When VCd3 (space group Pm-3m) (-1.5% uniaxial strain along [110], other dimensions held) is calculated with PBEsol+DMFT (remark: not the ground state), the largest lasting moment of a d shell in the paramagnet is 3.833 μB and the largest instantaneous moment of a d shell is 3.984 μB.

When C<sub>4</sub>H<sub>9</sub>Sb<sub>7</sub> (space group P2<sub>1</sub>/m) is calculated with MS0 (remark: doubtful: the cells may differ in a second way, such as a distortion that only some of them made, so their differences needn't come from the stated change), the density of states within about 0.4 eV of the Fermi level is 0.125 states/eV per atom.